DFT results

cobalt nitride (Co2N3) [P-3m1] by PET-OMat-S (machine-learned potential) => heat of formation 0.4 eV/atom
fluorite-type silicon(IV) oxide by RPBE (remark: doubtful: it includes the strain energy of another functional's geometry) => heat of formation -1.3 eV/atom; vs measured: SiO2 (α quartz, P3121): formation enthalpy -911 kJ/mol, or -3.15 eV/atom (298.15 K)